Calculated properties

DFT-r2SCAN predicts that an O atom (bonded to 2 In and 1 Zn; 3.98 Å from the defect) at an O vacancy holding one H (charge +1; as H on metal; the missing O was bonded to 2 In, 1 Ga and 1 Zn; nearest metals Ga at 2.0 Å, In at 2.0 Å, In at 2.5 Å, Zn at 2.8 Å and Zn at 3.5 Å) in low-density a-InGaZnO4 (ρ = 4.75 g/cm³) (remark: not checked against measurements; a learned potential made the glass; without the cell's charged background, about 0.2 eV higher per unit of positive charge; with the core hole its sign may differ) has an initial-state O 1s binding-energy shift (relative to its element's mean in the defect-free film) of 0.20 eV and an initial-state O 1s binding-energy shift (relative to the same atom without the defect) of 0.24 eV.